Simulation summary

- molybdenum boride (MoB₄) (No. 71), Bᵢ⁰, 25-atom simulation cell, Mo-rich chemical potentials: GGA-PBEsol formation energy E_f 2.83 eV
- luzonite-type Ga₃InP₄, V_Ga⁰, 32 atoms/cell: GGA-PBEsol average outward relaxation of the first-neighbor shell around the defect -0.191 Å, max. displacement of host atoms 0.279 Å